r²SCAN+D3(BJ) gives ScSbSe3 (space group P21/m) (+2% uniaxial strain along [100], other dimensions held) a minimum optical phonon frequency ω_min at the Γ point (imaginary modes negative) of 51.10 cm-1.
GGA-PBEsol gives gamma-FeSi₂ a minimum optical phonon frequency ω_min at the Γ point (imaginary modes negative) of 310.7 cm-1.
r2SCAN meta-GGA predicts that the gold cobalt selenide AuCoSe₂ (space group P6₃/mmc) has a minimum optical phonon frequency ω_min at the Γ point (imaginary modes negative) of 26.02 cm-1.
PET-OMat-S (machine-learned potential) predicts that Ga₂AlAsSb₂ (space group I4̄m2) (uniaxially strained by -3% along [110], zero transverse strain) has a minimum optical phonon frequency ω_min at the Γ point (imaginary modes negative) of 32.03 cm-1.